At the DFT-r2SCAN level, ordered Mg0.5Zn0.5S0.75Te0.25 (R3m, #160) (+1.5% (0001) biaxial strain, out-of-plane dimension fixed) shows an E_strained − E_unstrained of 4.266 meV atom⁻¹ and an average in-plane stress (σxx + σyy)/2 (tensile > 0) of 1.878 GPa.
At the DFT-r2SCAN level, CaF2 (Fm-3m, #225) (+1.5% axial strain along [110] at fixed cross-section) shows an E_strained − E_unstrained of 1.331 meV atom⁻¹ and a σ_uniaxial (tensile > 0) of 2.087 GPa.
According to rVV10, ordered In0.6Al0.4P (I-4m2, #119) ((001)-plane biaxial strain: -1%) has an E_strained − E_unstrained of 1.519 meV atom⁻¹ and an average in-plane stress (σxx + σyy)/2 (tensile > 0) of -1.003 GPa.
According to PET-OMat-S (machine-learned potential), TlSbF6 (R-3m, #166) (+3% [1-100]/[11-20] shear strain) has an E_strained − E_unstrained of -0.816 meV atom⁻¹ and a shear stress of 0.122 GPa.
At the DFT-r2SCAN level, zinc-blende CdTe (F-43m) (+1% uniaxial strain along [111], other dimensions held) shows an E_strained − E_unstrained of 0.526 meV atom⁻¹ and a σ_uniaxial (tensile > 0) of 0.672 GPa.
According to SCAN+rVV10, BAlAs2 (Pmm2) (+3% biaxial strain in the (001) plane, other dimensions held) has an E_strained − E_unstrained of 21.84 meV atom⁻¹ and an average in-plane stress (σxx + σyy)/2 (tensile > 0) of 6.203 GPa.
According to rVV10, Ge3O4 (P2_1/c, #14) (ε_[001] = +0.75%, uniaxial) has an E_strained − E_unstrained of 0.242 meV atom⁻¹ and a σ_uniaxial (tensile > 0) of 0.812 GPa.
At the MACE-MPA-0 (machine-learned potential) level, Li2KSbS4 (I-42m, #121) (+4.5% [110]/[001] shear strain) shows an E_strained − E_unstrained of 2.266 meV atom⁻¹ and a shear stress of 0.640 GPa.